Computed values

We ran r²SCAN on Zr3RhIr2Zn3 (space group #189) and found that its unscreened intraband plasma energy is 3.42 eV, its minimum unscreened ħω_p over polarizations is 3.27 eV, its energy of the lowest plasmon mode is 15.39 eV, its solar absorptance of an opaque sample is 43 %, its daylight transmission at 10 nm thickness is 24 % and its width of the photon-energy range with hyperbolic dispersion is 0.00 eV.

We ran r²SCAN on Sc4ZrRu (space group P4/mmm) (remark: metallic, and in good metals electrons carry most of the heat) and found that its K/G is 1.99, its longitudinal acoustic velocity is 5.16 km/s, its transverse speed of sound is 2.83 km/s, its average sound speed v_avg is 3.15 km/s, its Debye temp. is 335 K and its minimal lattice thermal conductivity (k_min) is 0.76 W/mK.

When TaCoGa2 (space group P4/mmm) is calculated with r²SCAN, the Ta 5d electron count per atom (filled states) is 4.1, the centroid of the occupied Ta 5d PDOS (E_F = 0) is -2.63 eV, the Co 3d electron count per atom (filled states) is 8.0, the centroid of the occupied Co 3d PDOS (E_F = 0) is -1.79 eV, the Ga 4s electron count per atom (filled states) is 1.0 and the centroid of the occupied Ga 4s PDOS (E_F = 0) is -7.75 eV.

We ran r²SCAN on Ba2MgAu (space group P4/mmm) and found that its N(E_F) is 1.09 per eV per atom.